DFT results

[DFT-r2SCAN] N dangling bond (backed by three Ga) with added OH near the interface of Al2O3 on GaN(0001), 1.3 Å into the GaN from interface 2, the N face, (000-1), of GaN against Al2O3 (remark: one site in one model; its depth differs with its charge; this method missed its lab check): O-H bond distance, charge state 0 = 0.988 Å, harmonic O-H bond-stretching frequency, q = 0 = 3232 cm⁻¹, anharmonic ν(O-H), q = 0 = 2909 cm⁻¹, harmonic O–²H stretching frequency, charge state 0 = 2353 cm⁻¹, O-D local vibrational mode (LVM) frequency with anharmonic correction, charge state 0 = 2184 cm⁻¹
[DFT-r2SCAN] substitutional C on the O site plus added H near the a-SiO2/a-InGaZnO4 heterointerface (interface model 2), 1.7 Å into the amorphous SiO2 from interface 1 (remark: one site in one model; the passivant doesn't stay bonded at the defect; this method missed its lab check): O-H bond distance, charge state +5 = 0.973 Å, harmonic O-H bond-stretching frequency, q = +5 = 3625 cm⁻¹, anharmonic ν(O-H), q = +5 = 3427 cm⁻¹, harmonic O–²H stretching frequency, charge state +5 = 2639 cm⁻¹, O-D local vibrational mode (LVM) frequency with anharmonic correction, charge state +5 = 2534 cm⁻¹